Computed values

| compound | symmetry | theory | shortest Ga–Ga bond length [Å] | shortest Pd–Ga distance [Å] | shortest Ag–Ga distance [Å] |
|---|---|---|---|---|---|
| Pd2AgGa6 | C2/m | r²SCAN | 2.46 | 2.56 | 2.63 |